Computed values

Formula	Space group	System	Functional	Remark	Result
SrPt2In2	C2/m	(110) surface, 12.1 Å film	r²SCAN	-	mean distance to the nearest neighbour 2.777 Å; distance between the film's outermost nuclei 11.08 Å; shortest distance between two atoms 2.690 Å
(1 1 0)-oriented FeCo2Pt3Ni2 surface	P4mm	d_slab = 3.8 Å	r²SCAN	-	mean distance to the nearest neighbour 2.463 Å; distance between the film's outermost nuclei 2.405 Å; shortest distance between two atoms 2.369 Å
(0 1 0)-oriented V3W2Mo3 surface	Immm	d_slab = 10.9 Å	r²SCAN	-	mean distance to the nearest neighbour 2.626 Å; distance between the film's outermost nuclei 8.714 Å; shortest distance between two atoms 2.576 Å
(1 1 0)-oriented Cr3Ru surface	P4/mmm	d_slab = 6.0 Å	r²SCAN	doubtful	mean distance to the nearest neighbour 2.550 Å; distance between the film's outermost nuclei 4.369 Å; shortest distance between two atoms 2.521 Å
(0 1 0)-oriented MgCd4Se2Te3 surface	Cm	d_slab = 8.9 Å	HSE06	-	mean distance to the nearest neighbour 2.652 Å; distance between the film's outermost nuclei 7.419 Å; shortest distance between two atoms 2.511 Å
(11-20)-oriented Mn2IrN surface	P-6m2	d_slab = 6.6 Å	r²SCAN	doubtful: the cells may be in different spin or electronic states, so their differences needn't come from the stated change	mean distance to the nearest neighbour 2.123 Å; distance between the film's outermost nuclei 5.709 Å; shortest distance between two atoms 1.954 Å
(1 0 1)-oriented Mo4Rh5Zn surface	P4/mmm	d_slab = 8.1 Å	r²SCAN	-	mean distance to the nearest neighbour 2.585 Å; distance between the film's outermost nuclei 7.448 Å; shortest distance between two atoms 2.481 Å
(0 1 0)-oriented Sr2ScSbO6 surface	P2_1/c	d_slab = 5.7 Å	HSE06	-	mean distance to the nearest neighbour 2.011 Å; distance between the film's outermost nuclei 4.833 Å; shortest distance between two atoms 1.889 Å
(1 0 0)-oriented Ag9Cu surface	C2/m	d_slab = 9.9 Å	r²SCAN	-	mean distance to the nearest neighbour 2.811 Å; distance between the film's outermost nuclei 7.837 Å; shortest distance between two atoms 2.763 Å
SrMgSn	Pnma	(100) surface, 4.0 Å film	r²SCAN	-	mean distance to the nearest neighbour 3.150 Å; distance between the film's outermost nuclei 2.614 Å; shortest distance between two atoms 2.996 Å
(0 0 1)-oriented MgNi4As2 surface	P4_2/mnm	d_slab = 5.5 Å	r²SCAN	-	mean distance to the nearest neighbour 2.342 Å; distance between the film's outermost nuclei 3.923 Å; shortest distance between two atoms 2.247 Å
AlB2P2As	C2	(100) surface, 15.4 Å film	HSE06	-	mean distance to the nearest neighbour 2.053 Å; distance between the film's outermost nuclei 13.94 Å; shortest distance between two atoms 1.914 Å
Sc2Pt2Ga	-	(100) film, about 8 Å thick, orientation given in the ordered crystal's axes, with tin in place of the outermost gallium	GGA-PBEsol	-	mean distance to the nearest neighbour 2.624 Å; height between the outermost atoms 7.118 Å; distance from a replaced site to the nearest atom of the rest of the film 2.852 Å
(11-20)-oriented CsScCdBr6 surface	P312	d_slab = 3.5 Å	GGA-PBEsol	-	mean distance to the nearest neighbour 2.600 Å; distance between the film's outermost nuclei 3.687 Å; shortest distance between two atoms 2.459 Å
Sc2RuIr	-	(110) film, ~9 Å thick, outermost Ir replaced by Ag	GGA-PBEsol	-	mean distance to the nearest neighbour 2.706 Å; height between the outermost atoms 6.799 Å; distance from a replaced site to the nearest atom of the rest of the film 2.805 Å
(11-20)-oriented HfZr2TiN4 surface	P3m1	d_slab = 4.6 Å	r²SCAN	-	mean distance to the nearest neighbour 2.061 Å; distance between the film's outermost nuclei 3.045 Å; shortest distance between two atoms 1.924 Å